Crystal	Symmetry	Case	Theory	Result
LuLaSe₃	Pnma	-	r2SCAN	lowest q = 0 optical phonon frequency ν_opt (minus sign if imaginary) 27.24 cm-1; ⟨ε_∞⟩ 7.219; directionally averaged long-wavelength refractive index 2.687
Pd₃Pt	Cmmm	-	OFR2	computed E_g 0.00 eV
GaCa₃O	Pm3̄m	-	r2SCAN	volume per atom 21.7 Å3/atom
ordered Cd₀.₄Zn₀.₆Se₀.₆Te₀.₄	R3m	+1% (112̄0) biaxial strain	PBEsol	lowest q = 0 optical phonon frequency ν_opt (minus sign if imaginary) 25.48 cm-1